DFT results

We ran GGA-PBE on ordered Zn0.5Cd0.5SnO3 in R3 and found that its hole mass (harmonic mean over directions) is 2.737 m_e.
When ordered Ga0.5In0.5N in R-3m is calculated with PET-OMAD-S+D3(BJ) (machine-learned potential), the volume is 10.8 Å³ per atom.